First-principles data

Formula & Symmetry & Case & Method & Surface energy [J/m2] \\
\hline
La5Pb3 & P63/mcm & (10-10) surface & r²SCAN+rVV10 & 0.94 \\
rhombohedral YMgCu$_{10}$ & R3m & (10$\bar{1}$1) face & r2SCAN & 1.49 \\
cubic YIG (Y$_{3}$Fe$_{5}$O$_{12}$) & Ia$\bar{3}$d & (100) face & r²SCAN+U & 1.34 \\
tetragonal Ti$_{2}$NbSi & P4$_{2}$/n & (110) face & r2SCAN & 2.06 \\
DyCu4Al8 intermetallic & I4/mmm & (310) face & r2SCAN & 1.34 \\
inverse spinel nickel gallate & Imma & (110) face & r2SCAN & 1.61 \\
orthorhombic RuRh & Pmma & (011) face & r2SCAN & 2.75 \\
LaPt2Al2 & P4/nmm & (104) surface & PBEsol & 1.44 \\